{"formula": "interstitial O in amorphous InGaZnO₄ (cooling rate of 3 × 10¹² K/s)", "case": "site hosting a peroxide anion at net defect charge 0, cation–O distances 2.05 Å (Zn), 2.24 and 2.26 Å (both In) for one atom, 2.13 and 2.17 Å (both In) for the other", "xc": "HSE06 hybrid DFT", "remark": "a learned potential made the glass; not checked against measurements, and a related check on crystals missed; a single hole may be bound too weakly; one site in one model; includes a lasting rearrangement of the glass", "(0/-) level's depth below the conduction band minimum [eV]": 0.41, "(-/2-) level's depth below the conduction band minimum [eV]": 1.47, "(0/-) level relative to the valence band maximum [eV]": 2.24, "(-/2-) level relative to the valence band maximum [eV]": 1.19}